First-principles data

crystal; case; method; remark; result
α-cristobalite SiO2(101) with 4.9 single silanols per nm²; "surface O atom (bonded to H and Si, and to Mo of the adsorbate; level with the adsorbate-free surface's top heavy atom) beside the adsorbed product of the step O-MoCl2(OH)2* + H2O → O-MoCl(OH)3* + HCl (earlier: MoCl5 binds at O-H and loses Cl as HCl, then H2O replaces the grafted group's Cl with OH, releasing HCl (twice)), coverage 0.61 per nm²"; r2SCAN+rVV10; the product may have lower forms; "bond distance R(O–H) 0.97 Å; bond distance R(O–Si) 1.65 Å; O–Mo bond length to the adsorbate 2.47 Å"
hydroxylated α-Al2O3(0001), with 15.3 bridging OH per nm²; O atom (bonded to H and C) of intact adsorbed CF3COOH, coverage 0.73 per nm²; r2SCAN+rVV10; partly dissociated, with a bond stretched by over 18%; "bond distance R(O–H) 1.19 Å; bond distance R(O–C) 1.28 Å; height relative to the topmost heavy atom of the surface before adsorption 2.3 Å"